Relaxed structures from a DFT study of interstitial O near the interface of amorphous HfO2 on amorphous InGaZnO4

They can include metastable forms and reference structures, such as a clean host or a free molecule. Learned potentials proposed many of the starting structures, and made any amorphous part.

A periodic cell (Ga20Hf40In20O161Zn20, charge +2), relaxed in r2SCAN:
261
Lattice="11 0 0 0 11 0 0 0 26.3517" pbc="T T T"
O 6.051 8.425 0.122
O 7.826 1.11 0.15
In 1.727 9.323 0.187
O 4.36 5.78 0.442
O 5.066 0.116 0.518
Ga 0.864 4.333 0.671
O 3.445 8.338 0.751
Zn 5.139 2.048 0.947
In 9.597 2.145 0.909
O 10.374 5.618 0.905
O 0.181 7.997 1.103
O 7.593 9.807 1.539
Zn 6.969 7.521 1.611
O 7.183 5.45 1.656
In 9.699 9.582 1.835
O 0.659 2.82 1.94
O 1.837 5.344 1.923
In 4.902 9.588 1.877
O 0.863 10.247 1.906
In 1.844 1.05 2.029
Zn 7.3 0.672 2.051
O 3.587 2.141 2.212
Ga 8.973 5.518 2.242
In 3.624 6.616 2.256
O 8.768 7.493 2.313
Ga 0.6 6.707 2.392
O 9.283 0.779 2.621
O 6.329 2.369 2.578
O 9.128 3.626 2.618
O 5.362 7.762 2.828
Zn 2.92 3.82 2.878
Zn 6.206 4.282 2.857
O 1.922 7.727 3.141
O 3.222 10.273 3.206
O 5.973 10.923 3.319
O 4.502 4.886 3.402
O 10.399 5.91 3.605
Zn 4.739 1.507 3.737
Ga 1.389 9.435 3.651
In 0.056 3.839 3.759
O 10.363 9.277 3.906
Zn 8.222 2.519 4.021
O 1.164 0.678 4.097
O 3.745 10.828 4.428
O 1.913 4.055 4.526
O 7.635 5.994 4.518
In 9.089 7.599 4.528
In 10.166 0.378 4.625
In 5.733 7.178 4.815
Ga 6.8 10.385 4.853
O 3.634 6.697 4.986
O 7.264 8.661 4.999
O 8.157 0.669 5.235
O 10.12 2.66 5.173
O 6.881 3.28 5.161
O 3.923 2.37 5.354
O 1.873 9.267 5.478
In 3.654 4.614 5.568
Ga 7.297 4.869 5.942
In 2.102 0.58 5.967
Ga 2.94 7.904 6.137
O 5.942 0.131 6.32
Zn 5.513 2.276 6.262
O 5.642 5.585 6.354
O 9.91 7.5 6.467
O 10.952 10.758 6.486
O 4.723 8.428 6.684
Zn 0.36 8.785 6.804
Ga 10.671 3.048 6.915
Ga 7.785 0.955 7.102
O 0.095 4.755 7.43
O 8.36 4.905 7.446
Ga 4.881 10.105 7.43
O 1.073 1.928 7.508
O 1.832 7.413 7.502
O 3.287 4.474 7.635
Ga 9.796 6.092 7.606
O 3.149 10.728 7.62
O 6.53 2.183 7.828
O 9.232 2.162 7.757
Zn 5.524 6.944 7.755
Zn 1.759 5.583 8.13
O 8.482 10.574 8.081
In 10.438 0.398 8.429
O 7.185 7.263 8.684
O 0.587 9.528 8.817
In 7.862 3.452 8.968
O 5.734 10.374 9.03
Zn 2.068 2.279 9.095
Ga 2.375 9.989 9.186
Ga 4.221 4.508 9.297
O 4.532 6.415 9.312
O 10.266 6.682 9.345
In 7.584 9.167 9.267
Zn 5.557 1.367 9.469
O 3.984 2.635 9.546
O 3.628 8.886 9.946
O 6.129 4.446 10.035
O 2.409 5.391 10.141
Ga 10.91 8.341 10.084
O 2.165 0.455 10.224
O 7.213 1.929 10.332
O 10.138 0.938 10.39
Ga 3.148 7.132 10.541
O 9.049 3.965 10.619
In 6.357 6.562 10.559
O 9.282 9.045 10.619
Ga 9.652 5.695 10.799
O 1.4 2.748 10.901
Ga 4.925 9.816 11.004
O 1.402 7.903 11.085
O 6.479 8.744 11.094
O 5.057 0.64 11.277
In 8.392 0.625 11.385
Zn 0.686 0.595 11.542
In 3.384 1.83 11.545
Ga 1.717 4.394 11.644
O 8.201 6.436 11.635
Zn 6.781 3.32 11.734
O 0.015 5.209 11.923
O 4.559 6.773 11.923
O 3.525 3.909 12.128
In 9.873 3.229 12.48
In 8.604 8.435 12.575
O 0.289 9.944 12.555
O 4.266 9.473 12.738
O 7.957 2.151 12.908
Ga 4.475 5.217 12.894
Ga 1.06 8.319 12.968
O 8.093 10.482 13.039
O 10.803 1.542 13.172
O 6.206 4.529 13.155
O 2.657 0.992 13.3
O 10.399 7.476 13.377
Zn 5.503 8.219 13.376
O 2.02 6.681 13.455
O 1.193 3.898 13.579
Zn 7.764 5.792 13.728
O 7.197 7.624 13.844
O 9.389 4.603 14.001
Zn 10.298 10.713 13.959
Hf 0.235 5.71 14.136
Zn 3.28 10.303 14.142
Hf 1.453 2.104 14.455
Hf 7.448 0.963 14.632
O 4.258 5.488 14.723
O 1.868 8.852 14.725
O 5.676 2.247 15.059
O 4.726 8.203 15.228
Hf 2.999 7.11 15.261
Hf 5.683 4.222 15.398
O 8.999 10.883 15.397
O 0.695 0.31 15.514
O 8.451 2.357 15.727
O 7.345 5.213 15.699
O 6.108 10.825 15.719
O 2.9 2.601 15.831
O 1.654 5.633 15.834
O 0.117 2.795 15.914
O 10.206 6.014 15.917
O 3.382 10.704 16.048
Hf 9.195 4.266 16.202
Hf 4.532 1.253 16.503
Hf 10.03 1.162 16.58
Hf 5.834 9.025 16.718
Hf 1.312 9.722 16.702
O 7.518 8.06 16.908
O 2.41 7.848 17.121
O 10.812 8.257 17.129
O 5.383 4.258 17.331
Hf 0.604 6.405 17.445
Hf 1.772 3.35 17.457
O 10.885 4.327 17.649
O 5.069 7.385 17.84
O 10.482 10.597 17.831
O 5.843 1.45 18.035
O 8.309 4.613 17.975
Hf 6.753 6.088 18.121
Hf 9.042 8.756 18.123
O 9.337 1.989 18.297
O 3.47 2.27 18.254
O 2.263 10.251 18.336
O 5.121 9.886 18.501
O 1.032 1.962 18.627
O 2.115 5.133 18.552
O 7.97 10.405 18.57
Hf 3.546 8.485 18.98
Hf 5.206 3.207 19.142
O 8.11 7.177 19.175
Hf 9.827 3.792 19.31
O 10.588 6.104 19.32
Hf 9.651 0.432 19.634
Hf 6.302 0.229 19.735
Hf 2.55 0.835 19.659
O 5.839 5.284 19.684
O 1.663 7.756 19.664
O 9.97 8.874 19.981
O 6.83 2.496 20.158
O 4.549 1.258 20.366
Hf 1.384 5.747 20.367
O 0.496 0.154 20.601
O 8.643 4.791 20.567
O 4.266 7.58 20.631
O 2.985 9.906 20.599
O 0.438 4.012 20.722
O 9.683 2.206 20.755
O 4.156 3.821 20.786
O 8.092 0.174 20.928
Hf 9.252 6.726 20.893
Hf 0.806 9.105 21
O 2.264 1.967 21.378
O 5.964 9.912 21.428
Hf 4.667 5.712 21.568
Hf 7.517 3.537 21.712
O 0.16 7.024 21.744
Hf 0.373 2.22 21.86
O 7.868 7.835 21.852
O 2.547 5.932 21.986
Hf 4.164 9.211 22.234
Hf 4.107 2.317 22.309
O 6.499 5.202 22.288
Hf 7.878 9.783 22.386
O 2.062 8.688 22.592
O 10.006 9.564 22.581
O 4.045 0.202 22.838
O 6.148 2.418 22.894
O 8.945 5.683 22.885
O 5.067 7.396 23.088
O 8.704 2.883 23.221
O 4.134 4.276 23.21
Hf 1.514 6.961 23.434
O 0.585 0.803 23.462
O 0.402 3.385 23.505
Hf 7.221 6.739 23.545
O 8.462 0.139 24.066
O 7.217 8.784 24.118
O 3.225 2.086 24.272
Hf 9.698 4.399 24.29
Hf 10.371 10.419 24.365
O 3.89 9.26 24.537
Hf 7.291 2.015 24.566
O 0.076 6.021 24.603
O 6.073 0.341 24.653
O 2.931 6.356 24.714
Hf 4.07 0.234 24.874
O 5.841 5.853 24.877
O 0.574 8.641 24.869
Hf 1.194 2.046 25.007
Hf 3.99 4.388 25.167
O 8.426 6.4 25.293
Hf 4.55 7.442 25.342
O 8.218 3.63 25.551
O 5.547 3.107 25.75
Hf 7.259 10.029 25.776
O 10.766 0.791 25.942
O 10.723 3.351 25.896
Hf 10.124 7.275 25.852
O 9.275 9.273 25.929
O 2.262 3.677 25.991
O 2.342 0.398 26.128
Zn 6.891 4.891 26.188

A periodic cell (Ga20Hf40In20O161Zn20), relaxed in r2SCAN:
261
Lattice="11 0 0 0 11 0 0 0 26.3517" pbc="T T T"
O 7.879 1.065 0.058
O 6.065 8.408 0.096
In 1.721 9.319 0.3
O 5.205 0.103 0.449
O 4.418 5.671 0.399
O 3.466 8.283 0.597
Ga 0.86 4.378 0.719
O 10.321 5.57 0.787
In 9.532 2.192 0.885
Zn 5.197 2.05 0.972
O 0.191 7.94 1.197
O 7.619 9.803 1.527
O 7.193 5.458 1.637
Zn 6.977 7.508 1.587
In 4.871 9.569 1.796
In 9.68 9.584 1.787
In 1.852 1.074 1.898
O 0.708 10.296 1.906
O 0.716 2.862 1.976
O 1.797 5.411 2.011
Zn 7.241 0.626 2.057
In 3.663 6.59 2.098
O 3.632 2.216 2.179
Ga 9.017 5.53 2.159
O 6.57 2.464 2.337
O 8.768 7.463 2.356
O 9.207 3.701 2.627
O 9.218 0.947 2.678
Ga 0.721 6.899 2.657
O 3.23 10.537 2.712
O 5.349 7.746 2.764
Zn 2.963 3.838 2.909
Zn 6.187 4.275 2.851
O 2.211 7.868 3.061
O 5.854 10.871 3.406
O 4.528 4.955 3.485
O 10.454 5.938 3.638
Ga 1.811 9.652 3.621
Zn 4.259 1.001 3.68
Zn 8.096 2.473 3.781
In 0.087 3.877 3.775
O 9.857 9.454 4.002
O 1.24 0.628 4.105
O 0.124 8.705 4.242
O 7.536 5.87 4.504
In 8.957 7.466 4.543
In 10.209 0.546 4.634
O 1.975 4.007 4.578
In 5.669 7.074 4.728
Ga 6.817 10.323 4.859
O 7.156 8.559 5.002
O 6.791 3.163 5.065
O 3.606 6.776 5.086
O 10.198 2.69 5.218
O 8.168 0.602 5.264
O 3.744 1.812 5.366
O 2.523 9.611 5.375
In 3.592 4.753 5.626
Ga 7.205 4.718 5.91
In 2.086 0.628 6.106
Zn 5.439 2.097 6.087
Ga 3.015 8.061 6.206
O 5.947 0.042 6.343
O 5.588 5.497 6.371
O 9.738 7.49 6.49
O 0.029 10.693 6.463
Zn 0.25 8.747 6.677
O 4.751 8.415 6.867
Ga 10.617 3.082 6.979
Ga 7.731 0.932 7.095
O 1.686 7.497 7.326
O 8.286 4.845 7.401
O 0.011 4.803 7.464
Ga 4.871 10.114 7.526
O 0.984 1.925 7.601
O 3.17 4.516 7.645
Ga 9.653 6.1 7.641
O 6.458 2.196 7.732
O 9.189 2.138 7.762
Zn 5.598 6.891 7.752
O 3.17 10.791 7.787
Zn 1.665 5.685 8.119
O 8.477 10.549 8.066
In 10.412 0.374 8.423
O 7.244 7.208 8.713
In 7.786 3.433 8.945
O 0.581 9.559 8.868
O 5.774 10.396 9.085
Zn 2.003 2.293 9.165
Ga 4.149 4.538 9.299
O 4.512 6.427 9.291
O 10.248 6.699 9.346
In 7.565 9.153 9.268
Ga 2.357 10.017 9.286
Zn 5.487 1.388 9.452
O 3.916 2.676 9.554
O 6.085 4.451 10.04
O 3.629 8.907 10
O 2.365 5.437 10.129
Ga 10.887 8.363 10.1
O 2.128 0.485 10.317
O 7.168 1.942 10.302
O 10.083 0.932 10.394
O 9.044 3.972 10.564
In 6.326 6.561 10.583
Ga 3.151 7.155 10.575
O 9.255 9.043 10.632
Ga 9.626 5.701 10.789
O 1.32 2.784 10.942
O 1.385 7.922 11.093
O 6.476 8.739 11.098
Ga 4.926 9.842 11.09
O 5.039 0.673 11.31
In 8.319 0.629 11.365
Zn 0.62 0.614 11.565
In 3.367 1.84 11.575
Ga 1.689 4.428 11.648
O 8.178 6.421 11.647
Zn 6.721 3.309 11.719
O 10.987 5.231 11.924
O 4.537 6.749 11.909
O 3.49 3.929 12.118
In 9.852 3.231 12.435
In 8.566 8.441 12.577
O 0.256 9.952 12.567
O 4.221 9.417 12.769
O 7.926 2.163 12.889
Ga 4.45 5.22 12.902
Ga 1.046 8.335 12.976
O 8.041 10.497 13.034
O 10.771 1.562 13.195
O 6.176 4.52 13.153
O 2.643 1.02 13.337
O 2.006 6.694 13.448
O 10.381 7.49 13.379
Zn 5.5 8.236 13.463
O 1.182 3.923 13.59
Zn 7.757 5.781 13.715
O 7.197 7.612 13.857
O 9.386 4.594 13.989
Zn 10.274 10.721 13.968
Hf 0.216 5.727 14.131
Zn 3.288 10.323 14.148
Hf 1.426 2.128 14.465
Hf 7.417 0.97 14.623
O 4.248 5.509 14.728
O 1.846 8.864 14.734
O 5.65 2.257 15.063
Hf 2.985 7.138 15.265
O 4.704 8.218 15.308
Hf 5.671 4.235 15.399
O 8.966 10.882 15.391
O 0.667 0.323 15.515
O 8.424 2.358 15.722
O 7.344 5.205 15.679
O 6.088 10.834 15.72
O 2.876 2.621 15.844
O 1.643 5.659 15.828
O 0.083 2.8 15.927
O 10.191 6.021 15.913
O 3.35 10.734 16.053
Hf 9.193 4.266 16.194
Hf 4.522 1.265 16.52
Hf 9.998 1.162 16.574
Hf 1.312 9.746 16.71
Hf 5.839 9.039 16.758
O 7.521 8.059 16.921
O 2.401 7.863 17.131
O 10.805 8.271 17.124
O 5.38 4.277 17.331
Hf 0.598 6.421 17.44
Hf 1.771 3.363 17.476
O 10.891 4.347 17.648
O 10.487 10.614 17.824
O 5.091 7.407 17.894
O 5.856 1.474 18.03
O 8.312 4.619 17.958
Hf 6.758 6.114 18.132
Hf 9.045 8.766 18.134
O 9.335 1.992 18.302
O 3.473 2.281 18.259
O 2.256 10.278 18.345
O 2.12 5.153 18.547
O 5.11 9.926 18.511
O 7.968 10.417 18.559
O 1.028 1.996 18.661
Hf 3.551 8.507 18.996
Hf 5.225 3.22 19.143
O 8.128 7.19 19.187
Hf 9.837 3.789 19.3
O 10.599 6.137 19.313
Hf 9.676 0.434 19.643
Hf 6.319 0.259 19.737
Hf 2.56 0.854 19.678
O 5.847 5.302 19.683
O 1.672 7.782 19.681
O 9.986 8.943 19.973
O 6.851 2.508 20.158
O 4.564 1.279 20.366
Hf 1.399 5.774 20.366
O 8.64 4.79 20.527
O 0.517 0.179 20.613
O 4.274 7.605 20.637
O 2.998 9.933 20.608
O 0.434 4.045 20.721
O 9.691 2.22 20.768
O 4.163 3.837 20.768
O 8.117 0.181 20.924
Hf 9.274 6.698 20.9
Hf 0.805 9.13 21.033
O 2.273 2.006 21.382
O 5.994 9.933 21.436
Hf 4.695 5.726 21.563
Hf 7.559 3.539 21.729
O 0.177 7.032 21.745
O 7.925 7.841 21.847
Hf 0.386 2.254 21.875
O 2.567 5.944 21.974
Hf 4.196 9.239 22.233
Hf 4.133 2.343 22.304
O 6.533 5.207 22.262
Hf 7.914 9.788 22.392
O 2.084 8.703 22.606
O 10.085 9.554 22.578
O 4.023 0.246 22.829
O 8.979 5.64 22.846
O 6.171 2.431 22.865
O 5.097 7.388 23.058
O 4.162 4.294 23.184
O 8.724 2.904 23.268
Hf 1.552 6.967 23.437
O 0.608 0.825 23.458
O 0.42 3.411 23.518
Hf 7.276 6.729 23.537
O 8.523 0.113 24.023
O 7.245 8.773 24.103
O 3.268 2.144 24.302
Hf 9.701 4.438 24.355
Hf 10.414 10.419 24.38
O 6.121 0.323 24.547
O 4.009 9.278 24.462
Hf 7.312 2.009 24.574
O 0.122 6.03 24.587
O 2.976 6.338 24.689
Hf 4.123 0.248 24.855
O 5.918 5.854 24.85
O 0.63 8.641 24.926
Hf 1.201 2.07 25.007
Hf 3.984 4.339 25.145
O 8.514 6.392 25.223
Hf 4.609 7.432 25.255
O 8.241 3.622 25.617
O 5.572 3.073 25.703
Hf 7.262 10.04 25.769
O 10.797 0.803 25.939
O 10.752 3.337 25.911
Hf 10.185 7.267 25.87
O 9.302 9.251 25.915
O 2.248 3.712 26.015
O 2.378 0.384 26.112
Zn 6.819 4.82 26.217

A periodic cell (Ga20Hf40In20O161Zn20, charge -2), relaxed in r2SCAN:
261
Lattice="11 0 0 0 11 0 0 0 26.3517" pbc="T T T"
O 7.869 1.023 0.013
O 6.072 8.358 0.083
In 1.723 9.31 0.256
O 5.147 0.072 0.407
O 4.38 5.7 0.406
O 3.459 8.272 0.618
Ga 0.871 4.339 0.718
In 9.49 2.227 0.898
O 10.382 5.606 0.95
Zn 5.215 1.993 1.054
O 0.215 7.981 1.093
O 7.62 9.767 1.482
O 7.18 5.511 1.734
Zn 6.996 7.585 1.692
In 4.837 9.606 1.817
O 0.723 10.315 1.821
In 1.883 1.039 1.944
In 9.695 9.598 1.851
Zn 7.327 0.64 2.017
O 0.756 2.849 1.982
O 1.877 5.355 1.957
O 3.663 2.111 2.246
O 6.71 2.554 2.218
In 3.639 6.615 2.172
O 8.835 7.521 2.332
Ga 0.655 6.75 2.421
O 9.301 0.814 2.541
Ga 8.93 5.549 2.517
O 9.229 3.653 2.698
O 5.323 7.796 2.8
O 3.138 10.405 2.796
Zn 2.961 3.735 2.925
Zn 6.126 4.273 2.873
O 1.988 7.848 3.039
O 5.912 0.041 3.225
O 4.443 4.951 3.431
Ga 1.548 9.579 3.618
O 10.566 5.958 3.673
In 0.131 3.879 3.799
Zn 4.157 0.692 3.893
Zn 8.025 2.505 3.852
O 10.358 9.347 3.93
O 1.206 0.6 4.103
O 8.042 5.861 4.369
In 9.087 7.716 4.542
In 10.136 0.446 4.569
O 2.022 3.988 4.618
Ga 6.58 10.455 4.847
In 5.385 7.756 4.918
O 6.639 3.414 4.973
O 7.285 8.749 4.992
O 8.12 0.816 5.128
O 3.434 6.89 5.062
O 10.266 2.658 5.211
O 4.723 9.785 5.175
O 3.698 1.725 5.442
In 3.682 4.895 5.517
O 1.834 9.363 5.522
Ga 7.278 4.967 5.748
In 1.944 0.647 6.104
Zn 5.374 2.271 6.088
O 5.71 5.887 6.104
Ga 2.819 8.02 6.34
O 6.11 0.328 6.454
O 9.824 7.61 6.517
O 10.849 10.862 6.516
Zn 0.251 8.906 6.779
Ga 10.642 3.107 6.943
Ga 7.745 1.102 7.041
O 4.48 8.3 7.184
Ga 4.792 10.143 7.152
O 8.285 4.983 7.332
O 0.05 4.816 7.451
O 3.366 4.591 7.571
Ga 9.732 6.15 7.579
O 1.63 7.453 7.603
O 0.983 1.978 7.653
O 6.451 2.447 7.694
O 3.082 10.76 7.663
O 9.181 2.259 7.763
Zn 5.573 6.853 7.783
Zn 1.738 5.596 8.117
O 8.411 10.737 8.145
In 10.359 0.489 8.488
O 7.201 7.266 8.73
In 7.775 3.559 8.896
O 0.55 9.644 8.861
O 5.601 10.388 8.904
Zn 2.046 2.25 9.183
In 7.436 9.247 9.162
Ga 2.382 10.007 9.205
Zn 5.524 1.345 9.318
Ga 4.208 4.518 9.3
O 10.204 6.717 9.335
O 4.517 6.401 9.357
O 3.946 2.667 9.539
Ga 10.849 8.385 10.035
O 6.105 4.491 10.072
O 2.372 5.374 10.135
O 3.555 8.894 10.062
O 7.17 1.968 10.223
O 2.19 0.458 10.294
O 10.078 1.028 10.474
O 9.021 3.999 10.547
Ga 3.106 7.129 10.548
In 6.322 6.624 10.594
O 9.212 9.099 10.568
Ga 9.637 5.714 10.777
O 1.361 2.728 10.976
O 1.309 7.871 11.066
O 6.459 8.811 11.062
Ga 4.874 9.85 11.051
In 8.246 0.609 11.295
O 5.111 0.666 11.266
Zn 0.666 0.629 11.553
In 3.437 1.817 11.561
O 8.184 6.436 11.638
Zn 6.721 3.312 11.672
Ga 1.707 4.386 11.659
O 10.984 5.181 11.912
O 4.52 6.774 11.936
O 3.526 3.903 12.122
In 9.818 3.192 12.379
In 8.55 8.454 12.51
O 0.284 9.967 12.553
O 4.227 9.459 12.769
O 7.894 2.147 12.855
Ga 4.47 5.219 12.883
Ga 1.021 8.322 12.937
O 8.089 10.509 13.015
O 10.771 1.579 13.216
O 6.19 4.517 13.15
O 2.656 1.023 13.32
O 1.985 6.692 13.434
O 10.36 7.481 13.353
Zn 5.478 8.242 13.442
O 1.222 3.934 13.594
Zn 7.762 5.791 13.695
O 7.187 7.625 13.812
Zn 10.239 10.732 13.913
O 9.381 4.569 13.964
Hf 0.2 5.712 14.106
Zn 3.259 10.316 14.144
Hf 1.427 2.127 14.442
Hf 7.418 0.961 14.599
O 4.237 5.492 14.716
O 1.829 8.85 14.727
O 5.651 2.246 15.042
Hf 2.965 7.12 15.246
O 4.688 8.196 15.294
Hf 5.668 4.224 15.376
O 8.968 10.879 15.377
O 0.674 0.315 15.513
O 8.426 2.348 15.701
O 7.337 5.202 15.664
O 6.09 10.818 15.698
O 2.877 2.61 15.836
O 1.627 5.644 15.819
O 0.091 2.795 15.915
O 10.181 6.005 15.896
O 3.358 10.716 16.05
Hf 9.182 4.256 16.176
Hf 4.515 1.259 16.501
Hf 10.007 1.151 16.559
Hf 5.814 9.027 16.743
Hf 1.287 9.722 16.693
O 7.498 8.05 16.898
O 2.385 7.837 17.119
O 10.788 8.245 17.114
O 5.375 4.243 17.313
Hf 0.587 6.399 17.439
Hf 1.753 3.342 17.461
O 10.869 4.327 17.64
O 10.463 10.589 17.802
O 8.294 4.593 17.943
O 5.074 7.38 17.88
O 5.833 1.444 18.015
Hf 6.728 6.083 18.126
Hf 9.02 8.739 18.117
O 3.454 2.266 18.25
O 9.32 1.965 18.29
O 2.236 10.244 18.327
O 2.097 5.132 18.542
O 5.09 9.891 18.504
O 7.944 10.389 18.544
O 1.01 1.953 18.617
Hf 3.525 8.475 18.994
Hf 5.202 3.191 19.139
O 8.103 7.16 19.169
Hf 9.811 3.764 19.293
O 10.567 6.107 19.305
Hf 9.649 0.401 19.628
Hf 6.292 0.222 19.737
Hf 2.542 0.819 19.657
O 5.823 5.265 19.67
O 1.639 7.751 19.665
O 9.96 8.927 19.947
O 6.828 2.468 20.14
O 4.54 1.246 20.344
Hf 1.37 5.751 20.372
O 8.609 4.749 20.527
O 0.496 0.15 20.583
O 4.24 7.56 20.629
O 2.984 9.902 20.589
O 0.412 4.011 20.697
O 9.664 2.187 20.766
O 4.144 3.807 20.771
O 8.093 0.147 20.909
Hf 9.244 6.656 20.899
Hf 0.766 9.104 21.034
O 2.248 1.979 21.345
O 5.974 9.89 21.415
Hf 4.653 5.692 21.585
Hf 7.519 3.49 21.73
O 0.145 6.997 21.734
O 7.894 7.797 21.828
Hf 0.365 2.208 21.865
O 2.53 5.912 21.981
Hf 4.17 9.202 22.238
Hf 4.097 2.307 22.306
O 6.503 5.164 22.253
Hf 7.9 9.75 22.382
O 10.083 9.519 22.533
O 2.067 8.663 22.578
O 4.018 0.197 22.802
O 6.121 2.388 22.834
O 8.953 5.621 22.846
O 5.089 7.341 23.056
O 4.139 4.266 23.205
O 8.638 2.886 23.3
O 0.596 0.788 23.419
O 0.356 3.37 23.5
Hf 7.236 6.688 23.529
Hf 1.509 6.952 23.47
O 8.51 0.036 23.985
O 7.235 8.71 24.081
O 3.209 2.076 24.237
Hf 9.662 4.394 24.357
Hf 10.39 10.383 24.368
O 6.113 0.268 24.518
O 3.977 9.243 24.461
Hf 7.204 2.011 24.625
O 0.074 5.991 24.605
O 2.948 6.336 24.68
Hf 4.105 0.224 24.847
O 5.895 5.789 24.865
O 0.613 8.588 24.874
Hf 1.178 2.033 24.996
Hf 4.018 4.324 25.183
O 8.472 6.288 25.252
Hf 4.591 7.404 25.307
O 5.506 2.941 25.669
O 8.212 3.594 25.665
Hf 7.266 9.989 25.756
O 10.755 0.795 25.87
O 10.732 3.344 25.918
Hf 10.143 7.231 25.9
O 9.288 9.201 25.867
O 2.251 3.671 25.977
O 2.357 0.372 26.075
Zn 6.997 5 26.267
